formula	symmetry	system	functional	remark	result
underdense amorphous InGaZnO4 of density 4.75 g/cm³	-	O atom (bonded to 2 Ga and 1 Zn at 1.81 to 2.00 Å), quenched structure 8, no defects	HSE06 on r²SCAN geometries	such values missed their lab check; a learned potential made the glass	quadrupole coupling C_Q of ¹⁷O 5.08 MHz
ruthenium ad-atom on a single freestanding sheet of 2H-phase WSe2	-	-	rev-vdW-DF2	the same atoms are lower as another defect; not checked against measurements	formation energy when neutral (from hcp Ru) 4.63 eV
SiMe3(NHSiMe3) adsorbed on dried amorphous SiO2, with strained, exposed Si and 1.4 free OH per nm²	-	intact molecule, surface coverage 0.69 nm^-2	ωB97M-V//r²SCAN+rVV10	the same calculation in r2SCAN+rVV10 missed its lab check; one small patch, and a learned potential made the glass; the surface is metastable, as it has a lower form	adsorption energy (negative if bound) -1.81 eV
RuCl2(CO)3 surface species on a RuAl(100) slab with aluminum termination	-	-	rev-vdW-DF2	this method missed its lab check; some starts fell apart, so it may be short-lived	adsorption energy (negative if bound) -4.45 eV; formation energy (against Ru(s), CH4(g), H2O(g), HCl(g) and H2(g)) 1.58 eV
bare Si(100), with buckled dimers (p(2×2))	-	Si atom (in SiH3; bonded to 3 H, and to Si of the surface) of reacted SiH3Cl (split into SiH3 (on Si) and Cl (on Si)), coverage 0.85 per nm²	r²SCAN+rVV10	other products may be lower	shortest bond length Si-H 1.48 Å; longest bond length Si-H 1.49 Å; bond length Si-Si (to the surface) 2.34 Å; height above the adsorbate-free surface's top heavy atom 1.9 Å
Ru	#194	isolated [0001] nanowire with a diameter of 0.64 nm, made, 10 atoms per unit cell	r²SCAN	not checked against measurements; magnetic here, unlike the bulk, perhaps spuriously	excess energy over the bulk crystal (0 K) 1.843 eV/atom; excess energy per nominal surface area (0 K) 3.47 J/m²
gas-phase dissociation Cu(acac)(CNMe)⁺ → Cu(acac) + CNMe⁺	-	CNMe: methyl isocyanide, acac: acetylacetonato	ωB97M-V//ωB97X-D3(BJ)	not checked against measurements; the double hybrid and the other functionals disagree	dissociation energy at 0 K 6.20 eV
bare Mo(110)	-	reaction HfCp(NMe2)3 → Hf(NMe2)3* + C5H5* (HfCp(NMe2)3 = (cyclopentadienyl)tris(dimethylamido)hafnium), 1.12 nm² cell, gas at 10 Pa	transition-state theory on rev-vdW-DF2//r²SCAN+rVV10	this method missed its lab check on sticking probabilities; a higher saddle may lie on the way; crowded by its periodic images; the saddle covers only part of the step; with estimated vibrations	log10 of the rate constant of the reaction from the adsorbed state in s⁻¹ (250 °C) 5.6
HfO2	Pca21	C on O's site next to interstitial H, charge -3, at a 4-fold site of O, C1 symmetry, local vibrational mode: the 2nd highest of 4	r²SCAN	-	isotope shift of the harmonic wavenumber (D in place of the defect's H) -350.4 cm-1; harmonic H/D wavenumber ratio (D in place of the defect's H) 1.375
gas-phase dissociation TeH(SMe) → TeH + SMe	-	-	CCSD(T)//ωB97X-D3(BJ)	not checked against measurements	bond dissociation energy at 0 K 2.02 eV
gas-phase reaction In(tBu)Cl2 → InCl2 + tBu	-	-	ωB97M(2)//PBE0-D3(BJ)	not checked against measurements	bond dissociation enthalpy at 298 K 227.5 kJ/mol
hydroxylated α-Al2O3(0001) surface with 15.3 bridging OH groups per nm²	-	band of the bend of OH bonded to two Al (the lower in wavenumber of 2 such; 2 modes per cell) at the reacting site before the step O-H* + Hf(OMe)4 → O-Hf(OMe)3* + MeOH, in-plane cell area of 1.4 nm²	r²SCAN+rVV10	not checked against measurements; less sure, as it couples to atoms that were held	infrared intensity (per cell, field normal to the surface) 2.5 km/mol